Calculated properties

Q: What does r2SCAN+rVV10 give for Na2TeO3 in P21/c?
A: The density is 4.40 g/cm³, the energy above competing phases is -53 meV/atom and the cohesive energy is 3.89 eV/atom.